Calculated properties

| compound | space group | system | functional | result |
|---|---|---|---|---|
| Ba1 Si2 | P6/mmm | K_{Ba}, 1 of 12 replaced | HSE06 hybrid DFT | density of states within about 0.4 eV of the Fermi level 0.451 states/eV per atom |
| As2 In4 N1 P1 | Pmm2 | - | HSE06 hybrid DFT | calculated band gap 0.0 eV |
| La2 Lu3 O9 Y1 | P3m1 | - | DFT (PBEsol) | mean electronic relative permittivity 4.732; long-wavelength refractive index (mean over directions) 2.175 |
| Ba2 O6 Ti1 Zr1 | P4mm | Bi_{Zr}, 1 of 4 replaced | r2SCAN meta-GGA | substitution energy 8.9 eV |